Simulation summary

Crystal	Functional	Remark	Formation energy of the neutral defect under Mo-rich conditions, with μ_Cr referenced to bcc Cr [eV]	Formation energy of the neutral defect under Se-rich conditions, with μ_Cr referenced to bcc Cr [eV]
Cr_Mo point defect in suspended monolayer 2H-MoSe2	HSE06	a hybrid suits the metal reservoir poorly; a lower bound, as the guest's own compounds aren't counted; not checked against measurements	1.50	-0.81